Calculated properties

According to r²SCAN+D4, TaWSe<sub>4</sub> (P3m1) has a formation enthalpy of -0.74 eV per atom.